Q: What does rev-vdW-DF2 give for subsurface interstitial H under the Al/Ru-terminated RuAl(110) surface (1.3 H atoms/nm², most stable site 2.15 to 4.3 Å deep)?
A: The wavenumber ν̃ of the lowest of three localised hydrogen vibrations in a static lattice is 1027 cm⁻¹, the median of the three hydrogen vibration frequencies in the rigid-lattice approximation is 1031 cm⁻¹ and the highest of the three H normal-mode frequencies in a rigid host is 1789 cm⁻¹.